r²SCAN predicts that InGaZnO4 (R3m) with Ti on 25% of the In sites (3.1×10²¹ cm⁻³) (crystal with Ga and Zn in separate layers, periodic array of neutral dopants, at the undoped r2SCAN lattice, no spin-orbit coupling) (remark: not checked against measurements; dopant states pin the Fermi level, so the carrier count is an estimate) has a dopant scattering potential for electrons (rms matrix element times cell volume, between states 1.12 Å⁻¹ apart and 2.69 eV from the band edge) of 40 eV Å³.
optB88-vdW//rev-vdW-DF2 predicts that breakdown of CH₃N(CH)CH₂ already adsorbed on Al/Rh-terminated RhAl(110) into CH₃NCH₂* and CH* (remark: the same calculation in rev-vdW-DF2 missed its lab check) has an activation barrier from the adsorbed reactant of 1.34 eV.
rev-vdW-DF2//r²SCAN+rVV10 predicts that AlMe3-adsorbed Si(111) slab with one H atom on each top Si atom (associative (non-dissociative) adsorption at 0.87 nm⁻²) (remark: not checked against measurements) has an adsorption energy (against half a free Al2Me6 molecule) of 0.02 eV.
TASK on r²SCAN geometries predicts that N-doped 3C-SiC (F-43m) with 3.7% of the C sites substituted (1.8×10²¹ cm⁻³) (periodic dopants in the neutral charge state, lattice vectors of the r2SCAN-relaxed undoped host, spin-orbit effects omitted) (remark: not checked against measurements) has a shift of the valence band edge on doping (aligned at the host's cores) of -0.082 eV, a spectral weight kept by the valence band edge of 96 %, a share of the valence band edge on N of 0.8 %, a shift of the conduction band edge on doping (aligned at the host's cores) of -0.117 eV, a spectral weight kept by the conduction band edge of 99 % and a share of the conduction band edge on N of 1.6 %.
PBEsol ΔSCF on r²SCAN+rVV10 geometries predicts that a surface Ru atom (bonded to 9 Ru, and to O of the adsorbate; 1.2 Å below the adsorbate-free surface's top heavy atom) beside intact adsorbed tBuCOOH on Ru(0001), with a quarter layer of O in hcp hollows (2×2) (coverage 0.99 per nm²) (remark: its lab check passed, but had no case like this) has a core-level Ru 3d5/2 binding energy (from the Fermi level, calibrated to one measured line) of 279.81 eV and a core-level Ru 3d5/2 binding-energy shift (relative to the substrate's own line) of -0.19 eV.
DD-PBE0 on HSE06 geometries predicts that Co_In in bixbyite indium oxide (charge +1, spin 1/2, on the In site with 6 O at a mean 2.18 Å, about S6 symmetry, nucleus: O with 4 In at 2.12 to 2.24 Å, 4.06 Å from the atom with the most spin, mean of 6 alike) has an isotropic ¹⁷O hyperfine coupling a of -1.18 MHz, an axial ¹⁷O hyperfine coupling b (A∥ = a + 2b) of -0.51 MHz, a quadrupole coupling eQVzz/h of ¹⁷O of -1.37 MHz and a net spin on the atom (in its Voronoi cell) of 0.001 electrons.
HSE06 gives interstitial H in BN (F-43m) (charge 0, spin 1/2, about C3v symmetry, nucleus: B with 4 N at 1.52 to 1.57 Å, 3.04 Å from the atom with the most spin, mean of 3 alike) (remark: in a test radical the isotropic part was over 25% off the all-electron value) an isotropic ¹¹B hyperfine coupling a of -4.18 MHz and an axial ¹¹B hyperfine coupling b (A∥ = a + 2b) of 1.05 MHz.
rev-vdW-DF2 predicts that CCHCHO_ads on cobalt (0001) (remark: this method missed its lab check) has a formation energy (against CH4(g), H2O(g) and H2(g)) of 3.54 eV.
RPBE//r²SCAN+rVV10 predicts that a full inhibitor layer of aniline (bound by aniline → C6H6N* + ½ H2) on clean NiAl(110) surface (supercell area 0.92 nm², surface density 4.3 molecules per nm²) (remark: r2SCAN+rVV10 missed its lab check on layers' densities and losses) has a mean reaction energy per molecule of 0.69 eV and a reaction energy of putting back the most weakly held molecule of 0.85 eV.
r²SCAN+rVV10 gives a bilayer of MoSSe (Se-Mo-S from the bottom) on WSe2 in AbA CaC stacking (sites lettered from the bottom, anions in capitals, strained to a common lattice) (remark: not checked against measurements) a valence band maximum relative to the vacuum above (at Γ) of -5.993 eV, a share of the valence band maximum on layer 1 from the bottom of 31 %, a share of the valence band maximum on layer 2 from the bottom of 69 %, a conduction band minimum relative to the vacuum above (at K) of -4.727 eV, a share of the conduction band minimum on layer 1 from the bottom of 0.00 % and a share of the conduction band minimum on layer 2 from the bottom of 100 %.
DLPNO-CCSD(T)/CBS//B3LYP-D4 plus ωB97M-V/SMD solvation predicts that aqueous Si-O scission with the HF/H₃O⁺ pair as the etchant (Si(OH)₃-OSi(OH)₃ cluster for SiO₂) (3 more waters included explicitly, 1 mol dm⁻³ etchant with its components already associated, proceeds associatively) (remark: this method missed its lab check; the change with temperature is unreliable) has a log10 of the Eyring rate per bond in s⁻¹ (80 °C, 1 mol/L of preassociated etchant) of 1.2.
CCSD(T)//ωB97X-D3(BJ) gives the gas-phase dissociative ionization e⁻ + AlCl(NHtBu) → AlCl⁺ + NHtBu + 2 e⁻ (remark: not checked against measurements) a thermochemical threshold energy at 0 K of 11.48 eV.
r²SCAN-D4//ωB97X-D3(BJ) predicts that the gas-phase ion-pair formation e⁻ + AlMe3(C2H4) → AlMe2(C2H4)⁺ + CH3⁻ + e⁻ (remark: not checked against measurements) has a thermochemical threshold energy at 0 K of 8.89 eV.
r²SCAN+rVV10 predicts that the etch step (*O)3Si(NH2) + HF(g) + H2O(g) → (*O)2SiF(NH2) + *OH + H2O(g) (HF breaking the Si-O back bond, with H2O as the proton's relay) on α-cristobalite SiO₂(101) surface with 4.9 single silanols/nm² (1.63 nm² surface cell) (remark: not checked against measurements) has a co-adsorption energy of both molecules before reaction (negative if bound) of -1.36 eV, a reaction energy (from the separated reactants to the separated products) of 0.16 eV, a reaction energy (from the separated reactants to the separated products, at the best site found) of -0.49 eV and a reaction energy (from the separated reactants to the adsorbed products, before desorption) of -0.36 eV.
HSE06 gives self-trapped holes (a peroxide at charge +2) in amorphous In-Ga oxide (In:Ga = 1:2) (on atoms within a few Å of an O site at the top of the valence band, originally bonded to Ga at 1.95 Å, In at 2.14 Å, In at 2.23 Å) (remark: a learned potential made the glass; not checked against measurements, and a related check on crystals missed; a single hole may be bound too weakly; one site in one model) a transition level below conduction band (+2/+1) of 1.25 eV, a transition level below conduction band (+1/0) of 1.73 eV, a transition level above valence band (+2/+1) of 1.64 eV and a transition level above valence band (+1/0) of 1.15 eV.
r²SCAN+rVV10 gives w-Al₀.₆₇Sc₀.₃₃N:Ga with Ga at 8.33% of cation sites ((0001) growth plane, -2% biaxial strain, one quasi-random Al₂₈Sc₁₆Ga₄N₄₈ simulation cell, free of domain walls) (remark: this method missed its lab check) a piezoelectric constant d33,f of a clamped film (along its normal) of 6.53 pm/V.